First-principles data

intermetallic Pd3Zn (space group Pmmm, No. 47) (lattice fixed to that of Rh3Zn) was studied in HISS, where its Fermi velocity averaged over the Fermi surface equals 7.237 10⁵ m/s.
Within LDA, Ag2CuIn (space group I4/mmm) (remark: doubtful) is found to have a Fermi velocity averaged over the Fermi surface of 11.42 10⁵ m/s.
Within WC, hcp Sn (remark: doubtful) is found to have a Fermi velocity averaged over the Fermi surface of 12.66 10⁵ m/s.
intermetallic Sr2RhGa (space group R3m, No. 160) was studied in WC+SOC (remark: doubtful), where its Fermi velocity averaged over the Fermi surface equals 3.865 10⁵ m/s.